Q: What does r²SCAN+rVV10 give for single Hf atom on freestanding 1T-HfSe2 monolayer with two Se vacancies at nearest sites on opposite faces (saddle-point geometry for through-sheet diffusion)?
A: The d_⊥ from the sheet mid-plane is 0.94 Å, the electrons lost by Hf according to Bader charge analysis is 0.73 e, the distance of closest approach between Hf and Se atoms is 2.77 Å, the smallest Hf···Hf distance is 2.81 Å and the deformation energy, E_def, of the 2D sheet is 1.09 eV.

Q: What does PBEsol on HSE06 geometries give for Ir on Si's site in β-Si3N4 (P63/m) (charge -2, spin 1/2, about C1 symmetry, nucleus: N with 3 Si at 1.73 to 1.78 Å, 3.09 Å from the atom with the most spin) (remark: the ground state is unsure)?
A: The ¹⁴N Fermi contact hyperfine constant is 14.0 MHz, the dipolar hyperfine coupling T of ¹⁴N (A∥ = A_iso + 2T) is 2.27 MHz, the C_Q(¹⁴N) is -1.96 MHz and the spin density integrated over the atom's Voronoi cell is 0.060 electrons.

Task: estimate the HSE06 on r²SCAN geometries result for rutile GeO2 (P42/mnm) doped with F on 2.08% of the O sites (1.5×10²¹ cm⁻³) (periodically repeated neutral dopants, lattice constants fixed at the undoped r2SCAN values, no SOC) (remark: not checked against measurements).
Answer: E_F − E_C (rigid-band approximation, undoped host at the same electron concentration) 1.302 eV and N(E_F) of the undoped host with rigid bands filled to the same electron concentration 2.2e+21 per eV per cm³

Task: estimate the r²SCAN+rVV10 result for an N atom (in C8H24N4Ta; bonded to 2 C and Ta, and to Hf of the surface) of the adsorbed product of the step O-H* + Ta(NMe2)5 → O-Ta(NMe2)4* + HNMe2 on hydroxylated (-111) surface of monoclinic HfO2 with 2.3 terminal and 2.3 bridging OH groups per nm² (adsorption density 0.76 nm⁻²) (remark: the product may have lower forms).
Answer: d_min(N–C) 1.46 Å, maximum N–C bond length 1.47 Å, bond distance R(N–Ta) 2.29 Å, r(N_ads–Hf_surf) 2.36 Å and vertical position with respect to the top non-H surface atom prior to adsorption 0.8 Å

Task: estimate the RPBE//rev-vdW-DF2 result for HCOOH* dissociation to COOH* + H* on (CH3)3CN/Mo(110) with 1.7 (CH3)3CN species/nm² (simulation cell of 1.75 nm² in the surface plane) (remark: the clean surface's cell may differ in width).
Answer: E_TS(covered) − E_TS(clean), both relative to the gas phase -0.05 eV

Q: What does DFT (r2SCAN) give for an O atom (bonded to 3 In; to 4 In without the defect; 3.16 Å from the defect) at interstitial H (charge +1; as a hydroxyl; nearest metals In at 2.6 Å, In at 2.7 Å, In at 2.7 Å, In at 2.9 Å and In at 2.9 Å) in a-In2O3 (remark: such values missed their lab check; a learned potential made the glass)?
A: The NQCC C_Q for ¹⁷O is 5.31 MHz and the η (EFG) is 0.24.

Q: What does r²SCAN+rVV10//rev-vdW-DF2 give for the reaction Al(CH3)3(g) + 1/3 [CuCl]3(g) → Cu(s) + Al(CH3)2Cl(g) + CH3(g) (remark: this method missed its lab check, putting depositions too far uphill)?
A: The reaction energy from total electronic energies is 0.05 eV, the Δ_rG at 200 °C, p_i = 1 bar for every gas is -0.43 eV, the Δ_rG at 300 °C, p_i = 1 bar for every gas is -0.52 eV and the Δ_rG at 400 °C, p_i = 1 bar for every gas is -0.61 eV.

Task: estimate the ωB97M-V/SMD//B3LYP-D4 result for the aqueous reaction of the OH⁻ ion with Zr(OSiH3)2(OH)–OSiH3 (a molecular model of zirconium silicate) to cleave the Zr–O linkage (1 M etchant, +3 explicit H2O, hydrolytic cleavage) (remark: this method missed its lab check; the vibrations don't confirm a saddle; the metal has fewer neighbors than in many solids, so may react far more easily than its film; the metal may hold too few waters; ωB97M-V's barriers on metals are below measured ones; forms with a further bridge, which can be much lower, were left out).
Answer: gas-phase electronic contribution to ΔG‡ at 25 °C 57.9 kJ mol⁻¹, implicit solvation contribution to the free energy barrier at 25 °C -4.6 kJ mol⁻¹, zero-point vibrational energy (ZPVE) contribution to the Gibbs energy of activation at 25 °C -2.2 kJ mol⁻¹, thermal enthalpy component of the free energy barrier at 25 °C -2.8 kJ mol⁻¹ and -TΔS term in the Gibbs free energy barrier at 25 °C 5.3 kJ mol⁻¹

Q: What does r²SCAN+rVV10 give for the reaction Si-O + CH3OH → Si-OCH3 + H-O of one molecule with one Si-O bond in amorphous SiOCN with 11% H (modelled as Si40O40N18C10H14) (at one 1.64 Å bond picked as typical, with the attacked Si bonded to 2 O and 2 C, and the leaving O to 2 Si at an angle of 120° to the bond, with the molecule beside it, before it reacts) (remark: the glass is a bond-switching model)?
A: The r(Si_attacked–O_leaving) is 1.64 Å, the distance from the molecule-derived O to the attacked Si site is 5.40 Å, the r(O_mol···H_transferred) is 0.97 Å and the O(leaving)–H(transferred) distance is 3.94 Å.

Q: What does RPBE//r²SCAN+rVV10 give for the reaction OMe* → H2C=O* + H* (ligand's decomposition on a metal; following MeOH → OMe* + H) on clean (110) surface of Ta (1.23 nm² slab cell)?
A: The activation energy is 0.95 eV and the activation energy of the reverse reaction is 1.07 eV.

Q: What does PBEsol on HSE06 geometries give for an oxygen vacancy adjacent to a zinc-for-aluminum substitution in α-Al2O3 (R-3c, No. 167) (charge +2, spin 1/2, about C1 symmetry, nucleus: O with 3 Al at 1.85 to 1.99 Å and 1 Zn at 1.90 Å, 3.87 Å from the atom with the most spin, mean of 2 alike)?
A: The ¹⁷O Fermi contact term is -15.1 MHz, the anisotropic ¹⁷O hyperfine coupling constant b (A∥ = a + 2b) is -24.9 MHz, the quadrupolar coupling constant χ of oxygen-17 is -4.70 MHz and the spin density integrated over the atom's Voronoi cell is 0.152 electrons.

Q: What does rev-vdW-DF2 give for Hf(CpH)Cl2 adsorbed on Hf/N-terminated HfN(100) (remark: this method missed its lab check)?
A: The formation energy relative to Hf(s), CH4(g), HCl(g) and H2(g) is -0.52 eV.

Q: What does binary-encounter-Bethe (BEB) theory on G0W0 levels//ωB97X-D3(BJ) give for gaseous NHtBu (name: tert-butylaminyl radical) (remark: not checked against measurements)?
A: The electron-impact total ionization cross section (TICS) at 12 eV is 0.227 Å², the electron-impact total ionization cross section (TICS) at 15 eV is 1.36 Å², the electron-impact total ionization cross section (TICS) at 20 eV is 4.44 Å², the electron-impact total ionization cross section (TICS) at 30 eV is 9.06 Å², the electron-impact total ionization cross section (TICS) at 50 eV is 12.9 Å² and the electron-impact total ionization cross section (TICS) at 70 eV is 13.8 Å².

Q: What does ωB97X-D3(BJ) give for the gas-phase oxidative addition Ir(CH2CHCH2)(CO)3 + HI → IrH(CH2CHCH2)I(CO)3 (remark: the path may end in a higher isomer of the product)?
A: The r(I···H) in the product (cleaved bond) is 4.31 Å, the I–H Mayer bond order in the product (broken bond) is 0.11, the Ir-I distance in the product (new bond) is 2.72 Å, the MBO of the newly formed Ir–I bond in the product is 0.61, the Ir-H distance in the product (new bond) is 1.60 Å and the MBO of the newly formed Ir–H bond in the product is 0.77.

Task: estimate the DFT (PBEsol) result for the band of the S-H stretch of weakly hydrogen-bonded SH2 bonded to Zn (the 3rd highest in wavenumber of 3 such; 2 modes per cell) at the reacting site before the step S-H* + SiMe3(NMe2) → S-SiMe3* + HNMe2 on zinc-blende ZnS(110), with one H2S for each top Zn, a third of them split into SH and H (1.2 nm² cell) (remark: not checked against measurements).
Answer: IR intensity per cell with the field normal to the surface 10 km/mol

Task: estimate the rev-vdW-DF2 result for atomic H adsorbed on Ru(10-15) precovered with 1.8 (Cp) per nm² (1.69 nm² cell) (remark: this method missed its lab check on clean surfaces; the clean surface's cell may differ in width).
Answer: E_ads − E_ads(clean surface), positive if weaker 0.00 eV